DFT results

vdW-DF-cx run on monoclinic GeSbScTe₄ (space group Cm, No. 8), neutral Cu interstitial, 42-atom simulation cell, with respect to the elemental phases (remark: doubtful: it includes the strain energy of another functional's geometry) finished: defect formation energy = 0.16 eV
r2SCAN+D3(BJ)-ATM run on orthorhombic PdPtRuTa (space group Pmmm, No. 47), neutral Pt-on-Ta antisite defect, 32-atom simulation cell, with respect to the elemental phases finished: defect formation energy = 2.86 eV
optB88-vdW run on rhombohedral Rh₃Ti₄ (space group R3̄, No. 148), neutral Ti-on-Rh antisite defect, 28-atom cell, Rh-rich growth conditions (remark: doubtful: it includes the strain energy of another functional's geometry) finished: defect formation energy = 2.35 eV
r2SCAN+rVV10 run on NiAgAl3 (space group R3m), neutral Ni-on-Al antisite (next to 3 Ni), 35-atom cell, from the pure elements finished: defect formation energy = -0.06 eV
PBEsol run on Pt5CuP (space group P4/mmm), neutral Pt vacancy (12-fold site), 28-atom cell, from the pure elements finished: defect formation energy = 1.26 eV
HSE06 run on rhombohedral Cd₅HgSSe₅ (space group R3, No. 146), neutral interstitial Cd, 24-atom simulation cell, with respect to the elemental phases (remark: doubtful: it includes the strain energy of another functional's geometry) finished: defect formation energy = 0.90 eV
vdW-DF-cx run on InGa5AlAs7 (space group R3m), neutral As vacancy (site 5 of 7), 42-atom cell, from the pure elements (remark: doubtful: it includes the strain energy of another functional's geometry) finished: defect formation energy = 1.36 eV
HSE06 run on orthorhombic B₃RhW₃ (space group Cmcm, No. 63), neutral interstitial B, 42-atom simulation cell, with respect to the elemental phases (remark: doubtful: it includes the strain energy of another functional's geometry) finished: defect formation energy = 3.26 eV
LDA run on tetragonal As₂K₂OSc₂ (space group I4/mmm, No. 139), neutral interstitial As, 35-atom simulation cell, with respect to the elemental phases (remark: doubtful: it includes the strain energy of another functional's geometry) finished: defect formation energy = 1.50 eV
HSE06 run on monoclinic CdHg₃S₅Zn (space group Cm, No. 8), neutral H interstitial, 30-atom simulation cell, with respect to the elemental phases (remark: doubtful: it includes the strain energy of another functional's geometry) finished: defect formation energy = 1.39 eV
r²SCAN run on tetragonal GaMgPd₅ (space group P4/mmm, No. 123), neutral Mg-on-Pd antisite defect (12-fold site), 28-atom simulation cell, with respect to the elemental phases finished: defect formation energy = -1.28 eV
PET-OMat-S (machine-learned potential) run on tetragonal Al₃As₂InP₂ (space group P4̄m2, No. 115), neutral Al-site vacancy (next to 4 P), 32-atom simulation cell, with respect to the elemental phases finished: defect formation energy = 4.58 eV
r²SCAN run on orthorhombic Au₁₄InPd (space group Amm2, No. 38), neutral Au-site vacancy (site 1 of 7), 32-atom simulation cell, with respect to the elemental phases finished: defect formation energy = 0.39 eV
PET-MAD-S 1.6 (machine-learned potential) run on hexagonal Au₃Cu₂In₃Pd (space group P6̄2m, No. 189), neutral N interstitial, 27-atom simulation cell, with respect to the elemental phases finished: defect formation energy = 2.01 eV
r²SCAN run on tetragonal CuF₅Rb₂ (space group P4/mmm, No. 123), neutral Cu-site vacancy, 32-atom simulation cell, with respect to the elemental phases finished: defect formation energy = 8.19 eV
MACE-MPA-0 (machine-learned potential) run on monoclinic Gd₂O₄Zn (space group C2/m, No. 12), neutral Gd-site vacancy (site 2 of 2), 28-atom simulation cell, with respect to the elemental phases finished: defect formation energy = 12.02 eV
MS-B86bl run on monoclinic As₃Ga₇InP₅ (space group Cm, No. 8), neutral As-site vacancy (site 1 of 3), 32-atom simulation cell, with respect to the elemental phases (remark: doubtful: it includes the strain energy of another functional's geometry) finished: defect formation energy = 3.10 eV
LDA run on calcite-type FeBO3 (space group R-3c), neutral O interstitial, 40-atom cell, from the pure elements (remark: doubtful: it includes the strain energy of another functional's geometry) finished: defect formation energy = 2.21 eV
PBEsol run on hexagonal TaV₂ (space group P6₃/mmc, No. 194), neutral Ta-site vacancy, 36-atom cell, Ta-rich growth conditions finished: defect formation energy = 6.20 eV
PBEsol run on tetragonal BiOS (space group I4/mmm, No. 139), neutral Bi-site vacancy, 30-atom simulation cell, with respect to the elemental phases (remark: doubtful) finished: defect formation energy = 3.43 eV
PET-OMAD-S (machine-learned potential) run on tetragonal Ir₆TaZr (space group P4/mmm, No. 123), neutral Ir-site vacancy (site 1 of 2), 32-atom simulation cell, with respect to the elemental phases finished: defect formation energy = 2.79 eV
PBEsol run on cubic NbW₄Zr (space group F4̄3m, No. 216), neutral Nb-on-W antisite defect, 24-atom simulation cell, with respect to the elemental phases finished: defect formation energy = 0.03 eV
LDA run on monoclinic AgGaO₈Se₂ (space group C2/m, No. 12), neutral Ga-site vacancy, 48-atom simulation cell, with respect to the elemental phases (remark: doubtful: it includes the strain energy of another functional's geometry) finished: defect formation energy = 7.17 eV
N12 run on triclinic AsGa₄In₃Sb₆ (space group P1, No. 1), neutral Ga-on-In antisite defect (site 3 of 3), 28-atom simulation cell, with respect to the elemental phases finished: defect formation energy = -0.24 eV
HSE06 run on La2AgGa2 (space group C2/m), neutral La vacancy (11-fold site), 30-atom cell, from the pure elements (remark: doubtful: it includes the strain energy of another functional's geometry) finished: defect formation energy = 3.22 eV
HSE06 run on hexagonal C₂MoSiTi₂ (space group P6₃mc, No. 186), neutral Si-on-C antisite defect (next to 3 Mo and 3 Ti), 48-atom simulation cell, with respect to the elemental phases (remark: doubtful: it includes the strain energy of another functional's geometry) finished: defect formation energy = 2.92 eV
HSE06 run on rhombohedral NOTi₆ (space group R3̄, No. 148), neutral Ti-site vacancy, 32-atom simulation cell, with respect to the elemental phases (remark: doubtful: it includes the strain energy of another functional's geometry) finished: defect formation energy = 3.51 eV
MACE-MPA-0 (machine-learned potential) run on hexagonal BaGa₉Ir₂ (space group P6/mmm, No. 191), neutral Ba-on-Ir antisite defect, 24-atom simulation cell, with respect to the elemental phases finished: defect formation energy = 7.52 eV
r²SCAN run on tetragonal BrClCs₂F₂ (space group I4mm, No. 107), neutral F-site vacancy (next to 1 Cl and 5 Cs), 30-atom simulation cell, with respect to the elemental phases finished: defect formation energy = 2.64 eV
r²SCAN run on trigonal Bi₂RuZr₆ (space group P31m, No. 157), neutral Bi-site vacancy, 27-atom simulation cell, with respect to the elemental phases finished: defect formation energy = 3.57 eV
PBEsol run on S₈TiZr₃, neutral Zr-site vacancy in a sheet, 36-atom simulation cell, with respect to the elemental phases finished: defect formation energy = 6.32 eV
PET-OMat-S (machine-learned potential) run on UCu5 (space group F-43m), neutral U vacancy, 24-atom cell, U-rich finished: defect formation energy = 1.45 eV